Computed values

Crystal, Symmetry, System, Method, Remark, Result, experimental value
Pt3Se4Te2, -, "neutral Pt vacancy (next to 3 Se and 3 Te) in a sheet, 27-atom cell, from the pure elements", DFT-PBEsol, -, E_form 2.66 eV, -
VGeO4, I41md, -, DFT (LDA), -, net magnetic moment μ 0.17 μB per atom, -
CaInAs, P4/nmm, -, HSE12, -, calculated energy gap 0.00 eV, -
tetragonal PtCo2RuAl4, "I4/mmm, no. 139", -, PBEsol+DMFT, -, largest long-lived d-shell local moment in the paramagnetic state 0.228 Bohr magnetons; largest equal-time local magnetic moment of any d shell 1.339 Bohr magnetons; mass enhancement m*/m 1.314, -
rhombohedral Sc4Y4As4BiSb3, "R3m, no. 160", -, SCAN+rVV10, doubtful: it includes the strain energy of another functional's geometry, "energy of mixing ΔE_mix (reference states: ScYAsSb and ScYAsBi, both in space group R3m) 0.859 meV/atom", -
monoclinic Li2MgCd3Sc2Te8, "C2, no. 5", -, DFT (LDA), doubtful: it includes the strain energy of another functional's geometry, ΔH_f -0.68 eV per atom, -
orthorhombic lanthanum manganese oxide, "Pnma, no. 62", "neutral Mn antisite on the La site, periodic cell with 40 atoms", DFT-PBEsol, "doubtful: the moment doesn't fit the electron count, so bands are partly filled on this k-mesh", net spin magnetization integrated over the cell 35.52 Bohr magnetons; largest single-site spin moment (m_max) 4.144 Bohr magnetons, -
rhombohedral polonium, "R-3m, no. 166", "neutral interstitial Ar atom, pure-element reservoirs, 32-atom supercell", PET-MAD-S 1.6 (machine-learned potential), -, E_form 2.99 eV, -
HfZrBi, Pnma, -, BLYP, -, average DOS within approximately ±0.4 eV of the Fermi level 0.797 states/eV per atom, -
C40 chromium disilicide, "P6_222, no. 180", "(0001)-oriented surface, 10.5-Å-thick slab", DFT-PBEsol, -, E_vac − E_F 4.33 eV, "CrSi2 (C40, P6222): work function 3.9 eV"
rhombohedral Ca4Pt3, "R-3m, no. 166", "neutral vacancy on the Pt sublattice (site 2 of 2), periodic cell with 28 atoms", DFT (r2SCAN), -, mean outward displacement of first-shell atoms from the defect site 0.075 Å; maximum displacement of a host atom from its unrelaxed position 0.168 Å, -
tetragonal Mn4Co5Ga, "P4/mmm, no. 123", "Ni dopant on a Co site (next to 6 Co and 8 Mn), on 1 of 20 sublattice sites", DFT-PBEsol, -, average DOS within approximately ±0.4 eV of the Fermi level 0.806 states/eV per atom; DOS spin polarization near E_F 65.14 %; net spin magnetization integrated over the cell 65.66 Bohr magnetons; largest single-site spin moment (m_max) 2.849 Bohr magnetons, -
orthorhombic VAlF5, "Immm, no. 71", "(001)-oriented surface, 7.6-Å-thick slab", r2SCAN+D3(BJ)-ATM, -, net magnetic moment μ 0.43 μB per atom, -
orthorhombic SrCaPdGa, "Amm2, no. 38", "(110)-oriented surface, 10.7-Å-thick slab", DFT-PBEsol, -, surface energy per unit area 0.74 J m-2, -
rhombohedral FeCo3, "R-3m, no. 166", "neutral vacancy on the Co sublattice (next to 9 Co and 3 Fe), in the iron-rich limit, using a cell of 36 atoms", BEEF-vdW, doubtful: it includes the strain energy of another functional's geometry, E_form 1.60 eV, -
MgMnBi2S4Cl2, C2/m, -, PET-OMat-S (machine-learned potential), not the ground state, Hill shear modulus 18.18 GPa; isotropic Young's modulus in the Voigt–Reuss–Hill (VRH) scheme 46.29 GPa; Poisson's ratio ν_H in the Hill approximation 0.273; longitudinal sound velocity v_l (polycrystalline) 3.428 km/s; transverse elastic wave velocity in the polycrystal 1.916 km/s; Debye characteristic temperature from elastic data 222.2 K, -
Fr2RbSb, P63/mmc, "(0001) surface, 18.0 Å film", hybrid DFT (HSE06), -, average nearest-neighbor distance 3.924 Å; film thickness (nucleus to nucleus) 16.46 Å; minimum interatomic distance 3.745 Å, -
inverse perovskite Ti3InN, -, "As dopant on a Ti site, on 1 of 24 sublattice sites", hybrid DFT (HSE06), -, calculated energy of the lowest unoccupied state relative to the highest occupied state 0.000 eV, -
tetragonal MgAg5Zn2, "I4/mcm, no. 140", "neutral vacancy on the Zn sublattice, pure-element reservoirs, 32-atom supercell", hybrid DFT (HSE06), doubtful: it includes the strain energy of another functional's geometry, E_form 0.35 eV, -
FeSi2, P4/mmm, "Ni substituting for Si, 1 in 16", PBEsol+DMFT, -, largest long-lived d-shell local moment in the paramagnetic state 0.132 Bohr magnetons; largest equal-time local magnetic moment of any d shell 1.575 Bohr magnetons, -
orthorhombic Ca2ZnO3, "Immm, no. 71", "neutral vacancy on the O sublattice (site 2 of 2), periodic cell with 30 atoms", DSH, -, calculated max. energy gap near E_F 3.613 eV; calculated energy of the lowest unoccupied state relative to the highest occupied state 3.613 eV, -
Ba3Ge2Si2, Immm, "neutral Ge interstitial, 35-atom cell", DFT (r2SCAN), -, average DOS within approximately ±0.4 eV of the Fermi level 0.416 states/eV per atom, -
triclinic SrAg2SnS3Se, "P1, no. 1", "Bi dopant on a Sn site, on 1 of 4 sublattice sites", hybrid DFT (HSE06), -, calculated max. energy gap near E_F 0.993 eV; calculated energy of the lowest unoccupied state relative to the highest occupied state 0.000 eV, -
orthorhombic Au2Al, "Cmc2_1, no. 36", "(010)-oriented surface, 8.8-Å-thick slab", hybrid DFT (HSE06), -, E_vac − E_F 4.66 eV, -
GaAlBN3, Cc, "neutral Al-on-B antisite, 36-atom cell", r2SCAN+rVV10, -, calculated max. energy gap near E_F 4.505 eV; calculated energy of the lowest unoccupied state relative to the highest occupied state 4.505 eV, -
VRuO3, P-1, "(010) surface, 16.9 Å film", DFT-PBEsol, -, average DOS within approximately ±0.2 eV of the Fermi level 0.485 states/eV per atom; DOS spin polarization near E_F 37.34 %; largest single-site spin moment (m_max) 1.021 Bohr magnetons, -
rhombohedral RaSrS2, "R-3m, no. 166", "P dopant on a S site, on 1 of 14 sublattice sites", DFT-PBEsol, -, calculated max. energy gap near E_F 1.340 eV; calculated energy of the lowest unoccupied state relative to the highest occupied state 0.000 eV, -
monoclinic BeCdHgTe3, "Cm, no. 8", "(010)-oriented surface, 10.9-Å-thick slab", r2SCAN-L, doubtful: it includes the strain energy of another functional's geometry, surface energy per unit area 0.19 J m-2, -
B2AsP, P-4m2, -, MACE-MPA-0 (machine-learned potential), -, volume 12.7 Å3/atom, -
orthorhombic magnesium orthovanadate, "Cmce, no. 64", "Sn dopant on a vanadium site, on 1 of 4 sublattice sites", DFT-PBEsol, -, calculated max. energy gap near E_F 3.014 eV; calculated energy of the lowest unoccupied state relative to the highest occupied state 0.000 eV, "undoped Mg3V2O8 (Cmce): optical gap 3.85 eV (fundamental absorption boundary, optical absorption)"
monoclinic Ca2Al3Se6, "C2/m, no. 12", -, PET-MAD-S 1.6 (machine-learned potential), -, bulk modulus B_0 56 GPa, -
BaSrSn3O8, Cm, -, PBEsol+D3, -, ΔH_f -2.32 eV per atom, -